r2SCAN+rVV10 predicts that Rb4Hf2O2F10 in Immm has a ρ_calc of 4.49 g cm⁻³, an E_compound − E_competing phases of 106 meV per atom and a cohesive energy of 5.09 eV per atom.
r2SCAN+rVV10 gives the (213) surface of SiTe2 in I-42d (remark: may be polar) an E_surf of 0.56 J m-2.
r2SCAN+rVV10 predicts that the (10-11) surface of In2Al3BiSb4 in R3m has an E_surf of 0.75 J m-2.
r2SCAN gives manganese aluminum carbide (MnAl6C5) in P2/c a magnetic moment of 0.00 μ_B/atom.
r2SCAN predicts that Nb4Ta2C5N in C2/m has a compression modulus of 316 GPa.
r2SCAN+rVV10 gives hafnium titanium aluminum boride (HfTiAlB6) in P-6m2 a G of 210 GPa and an E of 489 GPa.
r2SCAN gives platinum silicide (PtSi2) in Cmce a ρ_calc of 8.97 g cm⁻³, an E_compound − E_competing phases of 58 meV per atom, a cohesive energy of 5.40 eV per atom and a total DOS at the Fermi energy of 0.18 per eV per atom.
a learned potential, on a structure that the potential relaxed and DFT didn't predicts that magnesium titanium vanadium nitride (MgTiVN3) in P63mc has a mean atomic volume of the structure optimised with a machine-learned potential and not with DFT of 9.19 Å3/atom, an energy of formation ΔEf from a machine-learned interatomic potential at the geometry optimized with that potential rather than DFT of -1.321 eV per atom and an energy relative to competing phases from a machine-learning potential, on a geometry optimized with the potential but not with DFT of 33 meV per atom.
r2SCAN gives the (110) surface of TiNb2C3 in I4/mmm a work function of 3.64 eV.
r2SCAN+rVV10 predicts that the (01-11) face of HgGeTe in P3m1 has an E_surf of 0.37 J m-2.
r2SCAN predicts that K2Ge2TaNbO10 in Pc has a ρ_calc of 4.39 g cm⁻³, an E_compound − E_competing phases of 1 meV per atom and a cohesive energy of 5.73 eV per atom.
r2SCAN predicts that intermetallic Cr2Co4Ga7 in R-3m (remark: the magnetic order is undecided) has a largest atom-resolved magnetic moment of 2.97 μ_B, a saturation magnetization of 0.00 T, a Fermi-level spin polarization magnitude of 0.00 % and a lowest energy among non-FM spin configurations, referenced to FM of -2 meV per magnetic atom.